According to rSCAN, CsCdCoH6 (P312) (under 3 GPa pressure) has a calculated direct band gap of 2.287 eV.